Task: estimate the DFT (r2SCAN) result for Ga substituting for Zn (site 2 of 2) in CdHgZnTe3 in P3m1 (1 in 8).
Answer: unit-cell edge length a 4.554 Å, c lattice constant 22.27 Å, average distance from the dopant site to its 4 nearest neighbors 2.788 Å and volumetric strain based on volume per atom 0.859 %

Task: estimate the r²SCAN+rVV10 result for a (11-20) slab of Ir-Pt compound Ir3Pt in R-3m (8.2-Å-thick slab) (remark: doubtful: it includes the strain energy of another functional's geometry).
Answer: surface energy per unit area 3.26 J m-2